DFT results

According to HSE06 on r2SCAN geometries, an O atom (bonded to 1 In, 1 Ga and 1 Zn; 3.00 Å from the defect) at interstitial H (charge -1; as a hydroxyl; nearest metals Ga at 2.5 Å, Ga at 2.6 Å, Ga at 2.6 Å, In at 2.8 Å and In at 2.8 Å) in amorphous In-Ga-Zn-O (In:Ga:Zn = 3:2:1) (remark: such values missed their lab check; a learned potential made the glass; it may ionize in a larger cell; metals trap two of the electrons, and in HSE06 such forms are almost never as stable as charge +1; includes a lasting rearrangement of the glass) has a ¹⁷O quadrupolar coupling constant C_Q of 6.68 MHz.
At the LAK on r2SCAN geometries level, an O atom (bonded to 4 In; 2.78 Å from the defect) at an O vacancy (charge +2; the missing O was bonded to 4 In; nearest metals In at 2.1 Å, In at 2.3 Å, In at 2.6 Å, In at 2.7 Å and In at 3.3 Å) in amorphous In2O3 (remark: such values missed their lab check; a learned potential made the glass) shows a ¹⁷O quadrupolar coupling constant C_Q of 2.78 MHz.
At the LAK on r2SCAN geometries level, an O atom (bonded to 3 In and 1 Zn; 2.89 Å from the defect) at interstitial H (charge -1; as a hydroxyl; nearest metals Zn at 2.4 Å, In at 2.6 Å, In at 2.7 Å, Ga at 2.9 Å and Zn at 2.9 Å) in amorphous In-Ga-Zn-O (In:Ga:Zn = 1:1:2) (remark: such values missed their lab check; a learned potential made the glass; it may ionize in a larger cell; metals trap two of the electrons, and in HSE06 such forms are almost never as stable as charge +1; includes a lasting rearrangement of the glass) shows a ¹⁷O quadrupolar coupling constant C_Q of -1.97 MHz.
At the r2SCAN meta-GGA level, an O atom (bonded to 2 Ga at 1.77 Å) in amorphous Ga-Zn oxide (Ga:Zn = 5:1) (defect-free, quenched sample 3) (remark: such values missed their lab check; a learned potential made the glass) shows a ¹⁷O quadrupolar coupling constant C_Q of 5.39 MHz and an asymmetry parameter of the nuclear quadrupole interaction of 0.50.
At the HSE06 on r2SCAN geometries level, an O atom (bonded to 3 Ga at 1.85 to 2.01 Å) in non-crystalline Ga2O3 (defect-free, quenched sample 8) (remark: such values missed their lab check; a learned potential made the glass) shows a ¹⁷O quadrupolar coupling constant C_Q of 5.89 MHz.
At the HSE06 on r2SCAN geometries level, an O atom (bonded to 2 Ga and 2 Zn; 3.15 Å from the defect) at interstitial H (charge -1; as H on metal; nearest metals Zn at 1.8 Å, Ga at 1.8 Å, Zn at 2.2 Å, Zn at 2.5 Å and Zn at 2.7 Å) in amorphous In-Ga-Zn-O (In:Ga:Zn = 1:1:4) (remark: such values missed their lab check; a learned potential made the glass; usually not the lowest form at this charge) shows a ¹⁷O quadrupolar coupling constant C_Q of 1.13 MHz.
At the LAK on r2SCAN geometries level, an O atom (bonded to 3 Ga; 3.20 Å from the defect) at interstitial H (charge -1; as H on metal; nearest metals Ga at 1.6 Å, Ga at 2.3 Å, Ga at 2.4 Å, Ga at 2.9 Å and In at 3.2 Å) in amorphous In-Ga-O with In:Ga = 1:5 (remark: such values missed their lab check; a learned potential made the glass; usually not the lowest form at this charge) shows a ¹⁷O quadrupolar coupling constant C_Q of 3.77 MHz.
At the r2SCAN meta-GGA level, an O atom (bonded to 2 In and 1 Ga; 3.61 Å from the defect) at interstitial H (charge +1; as a hydroxyl; nearest metals In at 2.5 Å, In at 2.6 Å, Ga at 2.9 Å, In at 3.2 Å and In at 3.5 Å) in low-density a-InGaZnO4 (ρ = 5.53 g/cm³) (remark: such values missed their lab check; a learned potential made the glass) shows a ¹⁷O quadrupolar coupling constant C_Q of 4.63 MHz and an asymmetry parameter of the nuclear quadrupole interaction of 0.53.
According to LAK on r2SCAN geometries, an O atom (bonded to 2 In and 2 Zn; 3.95 Å from the defect) at interstitial H (charge -1; as H on metal; nearest metals Zn at 1.6 Å, In at 2.0 Å, In at 2.7 Å, Zn at 2.7 Å and Zn at 2.8 Å) in amorphous In-Zn oxide (In:Zn = 1:1) (remark: such values missed their lab check; a learned potential made the glass; usually not the lowest form at this charge; includes a lasting rearrangement of the glass) has a ¹⁷O quadrupolar coupling constant C_Q of 2.45 MHz.
At the HSE06 on r2SCAN geometries level, an O atom (bonded to 3 In and 1 Ga; 2.38 Å from the defect) at an O vacancy holding one H (charge +1; as H on metal; the missing O was bonded to 2 In and 1 Ga; nearest metals Ga at 2.0 Å, In at 2.1 Å, In at 2.2 Å, In at 3.4 Å and In at 3.6 Å) in amorphous In-Ga-O with In:Ga = 2:1 (remark: such values missed their lab check; a learned potential made the glass; includes a lasting rearrangement of the glass) shows a ¹⁷O quadrupolar coupling constant C_Q of 2.09 MHz.
At the HSE06 on r2SCAN geometries level, an O atom (bonded to 2 In and 1 Ga; 2.17 Å from the defect) at an O vacancy holding two H (charge +2; as one H on metal and a hydroxyl; the missing O was bonded to 2 In and 1 Ga; nearest metals Ga at 1.8 Å, In at 2.1 Å, In at 2.5 Å, Ga at 2.9 Å and Zn at 3.1 Å) in amorphous In-Ga-Zn-O (In:Ga:Zn = 2:3:1) (remark: such values missed their lab check; a learned potential made the glass) shows a ¹⁷O quadrupolar coupling constant C_Q of 5.01 MHz.
According to r2SCAN meta-GGA, an O atom (bonded to 3 In at 2.18 to 2.26 Å) in amorphous In-Zn-O with In:Zn = 5:1 (defect-free, quenched sample 4) (remark: such values missed their lab check; a learned potential made the glass) has a ¹⁷O quadrupolar coupling constant C_Q of 2.15 MHz and an asymmetry parameter of the nuclear quadrupole interaction of 0.43.
At the LAK on r2SCAN geometries level, an O atom (bonded to 1 In and 2 Ga; 3.99 Å from the defect) at an O vacancy holding one H (charge +1; as H on metal; the missing O was bonded to 2 In and 2 Ga; nearest metals Ga at 1.9 Å, In at 2.1 Å, In at 2.3 Å, Ga at 2.5 Å and Ga at 3.7 Å) in amorphous In-Ga-O with In:Ga = 1:2 (remark: such values missed their lab check; a learned potential made the glass; the structure isn't a minimum in HSE06) shows a ¹⁷O quadrupolar coupling constant C_Q of 5.78 MHz.
According to HSE06 on r2SCAN geometries, an O atom (bonded to 4 Zn; 2.85 Å from the defect) at an O vacancy holding two H (charge 0; as two H on metals; the missing O was bonded to 2 In and 2 Zn; nearest metals Zn at 1.9 Å, In at 2.2 Å, In at 2.5 Å, Zn at 2.7 Å and Zn at 3.6 Å) in amorphous In-Zn oxide (In:Zn = 1:5) (remark: such values missed their lab check; a learned potential made the glass) has a ¹⁷O quadrupolar coupling constant C_Q of 2.67 MHz.
At the HSE06 on r2SCAN geometries level, an O atom (bonded to 2 Ga and 1 Zn; 2.91 Å from the defect) at an O vacancy holding two H (charge 0; as two H on metals; the missing O was bonded to 3 Ga; nearest metals Ga at 2.1 Å, Ga at 2.3 Å, Ga at 2.9 Å, Zn at 3.0 Å and Ga at 3.2 Å) in amorphous In-Ga-Zn-O (In:Ga:Zn = 1:4:1) (remark: such values missed their lab check; a learned potential made the glass; includes a lasting rearrangement of the glass) shows a ¹⁷O quadrupolar coupling constant C_Q of 4.88 MHz.
At the r2SCAN meta-GGA level, an O atom (bonded to 1 In and 2 Ga; 2.67 Å from the defect) at an O vacancy holding two H (charge 0; as two H on metals; the missing O was bonded to 1 In and 2 Zn; nearest metals Zn at 2.0 Å, In at 2.0 Å, Zn at 2.3 Å, In at 3.2 Å and Ga at 3.5 Å) in amorphous In-Ga-Zn oxide (In:Ga:Zn = 3:1:2) (remark: such values missed their lab check; a learned potential made the glass) shows a ¹⁷O quadrupolar coupling constant C_Q of 5.20 MHz and an asymmetry parameter of the nuclear quadrupole interaction of 0.48.